Simulation summary

With DFT-r2SCAN, we obtain for ZrScV10 (C2/m, no. 12) an average volume per atom of 15 Å^3/atom.

With MACE-MPA-0 (machine-learned potential), we obtain for SnSiGe2 (P-4m2, no. 115) (at 0.5 gigapascals) an average volume per atom of 25 Å^3/atom.

With HSE03, we obtain for Mo2IrSi3 (P4/mmm, no. 123) (biaxial ε∥ = +2%, (110) plane) an average volume per atom of 14 Å^3/atom.

With DFT-r2SCAN, we obtain for CdHgSnSiBi4 (I-4, no. 82) an average volume per atom of 36 Å^3/atom.